Computed values

compound  system  method  remark  result
Hf at the coincidence interface of Mo(110) with Ta-terminated WC-type TaN(0001)  one solute atom per 1.05 nm², matched at 15:14 surface cells, rotated by 0.4°, TaN strained by 1.4% and -0.7%  PBEsol  the same calculation in r2SCAN missed its lab check; an idealized interface, with no sites tried inside the TaN  effect of solute on work of separation, per solute atom, Rice-Wang (positive = cohesion-enhancing, negative = embrittling), Mo-side fracture surface carrying the solute -0.83 eV
W at the CSL interface of Mo(110) with two graphene layers  1 solute atom/1.12 nm², supercell matching 16:22 surface cells, rotation θ = 6.2°, ε(graphene) = -0.1%, -2.6%  RPBE+D4  the same calculation in r2SCAN missed its lab check; an idealized interface, with no sites tried inside the graphene; its dispersion energy is unsure; its electronic state is unsure  effect of solute on work of separation, per solute atom, Rice-Wang (positive = cohesion-enhancing, negative = embrittling), Mo-side fracture surface carrying the solute 0.04 eV
Al substituting for Si at the coincidence interface of tetragonal WSi2(110) with N-terminated TiN(111)  one solute atom per 0.71 nm², matched at 4:9 surface cells, rotated by 0.2°, TiN strained by 1.2% and 0.4%  r²SCAN  this method missed its lab check; an idealized interface, with no sites tried inside the TiN; may not be fully relaxed; the fracture surfaces are metastable  solute-induced change in the work of separation per solute atom in the Rice-Wang model, solute on the WSi2 side after fracture (negative = embrittling) 0.39 eV; solute effect on work of separation, ΔW_sep per unit area, solute on the WSi2 cleavage surface 0.09 J m-2
Co at the Mo/TiN coincidence phase boundary, (110) plane of Mo against the N-terminated (111) plane of TiN  area per solute 0.98 nm², supercell with 14:13 surface cells, rotation angle 0.8°, in-plane strains in TiN of 0.2% and -2.7%  r²SCAN  this method missed its lab check; an idealized interface, with no sites tried inside the TiN; the fracture surfaces are metastable  effect of solute on work of separation, per solute atom, Rice-Wang (positive = cohesion-enhancing, negative = embrittling), Mo-side fracture surface carrying the solute -0.66 eV; areal change in interface separation energy caused by the solute, solute left on the Mo surface -0.11 J m-2
TaN (WC-type), (10-12) twin boundary, Cu on Ta site  area per solute atom of 0.69 nm²  r²SCAN  not checked against measurements  effect of solute on work of separation, per solute atom, Rice-Wang (positive = cohesion-enhancing, negative = embrittling), ground-state solute site on either fracture surface -1.28 eV; ΔW_sep (solute at its lowest-energy fracture-surface site) -0.30 J m-2; ΔE_seg,surf vs substitutional site in bulk TaN, most stable site on either fracture surface, negative if bound -3.18 eV
interfacial Ni in the Ir(111)/Ta-TaN(0001) coincidence interface (Ta-terminated TaN, WC structure type)  area per solute 1.02 nm², supercell with 16:13 surface cells, rotation angle 13.9°, in-plane strains in TaN of 2.7% and 2.7%  r²SCAN  this method missed its lab check; an idealized interface, with no sites tried inside the TaN; the host has moments that may be an artifact; the conductor would break within itself first  effect of solute on work of separation, per solute atom, Rice-Wang (positive = cohesion-enhancing, negative = embrittling), Ir-side fracture surface carrying the solute 0.04 eV; areal change in interface separation energy caused by the solute, solute left on the Ir surface 0.01 J m-2
Ga at the coincidence interface of Cu(111) with Ta-terminated WC-type TaN(0001)  one solute atom per 0.66 nm², matched at 4:3 surface cells, rotated by 30°, TaN strained by -0.6% and -0.6%  PBEsol  the same calculation in r2SCAN missed its lab check; an idealized interface, with no sites tried inside the TaN; the conductor would break within itself first  solute-induced change in the work of separation per solute atom in the Rice-Wang model, solute on the TaN side after fracture (negative = embrittling) 0.16 eV
Ti impurity at the coincidence interface of (111)-oriented Cu and (110)-oriented W  one solute atom per 1.11 nm², with W strained -0.3% and -2.3% to fit a 10:8 surface-cell match at 5.3° rotation  PBEsol  the same calculation in r2SCAN missed its lab check; an idealized interface, with no sites tried inside the W; the conductor would break within itself first  effect of solute on work of separation, per solute atom, Rice-Wang (positive = cohesion-enhancing, negative = embrittling), Cu-side fracture surface carrying the solute 0.37 eV